{"formula": "amorphous InGaZnO₄ cooled from the melt at 270 K/ps", "case": "O atom (bonded to 3 In at 2.07 to 2.13 Å), defect-free, melt-quenched sample 1", "xc": "r2SCAN", "remark": "such values missed their lab check; a learned potential made the glass", "¹⁷O NMR quadrupolar coupling parameter C_Q [MHz]": 4.74, "η_Q": 0.21}